DFT results

[harmonic transition-state theory on RPBE//rev-vdW-DF2] reaction step from Al(CH₃)₂* and RuF₅* to Al(CH₃)₂F* and RuF₄* on the Ru(0001) facet (remark: only an estimate, as no saddle converged; a reactant or product has no intact minimum): log10 of the forward rate constant in s⁻¹ at 200 °C, per site at unit coverages = 12.9, log10 of the forward rate constant in s⁻¹ at 300 °C, per site at unit coverages = 12.8, log10 of the forward rate constant in s⁻¹ at 400 °C, per site at unit coverages = 12.6
[harmonic transition-state theory on r2SCAN+rVV10//rev-vdW-DF2] the reaction NH3* → NH2* + H* on Mo(110) precovered with 4.5 N(CH3)2 per nm², 1.12 nm² cell (remark: the same calculation in rev-vdW-DF2 missed its lab check on clean surfaces' barriers; the layer rearranges into a higher form than its reference, and a lower one may exist; the barrier may be too high, as the path starts above the reactants' lowest state): log10 k_f(200 °C) in s⁻¹ = 6.4, log10 k_f(300 °C) in s⁻¹ = 7.4, log10 k_f(400 °C) in s⁻¹ = 8.1, common logarithm of the rate constant of the back reaction in s⁻¹ per site, at 300 °C and unit coverages = -2.8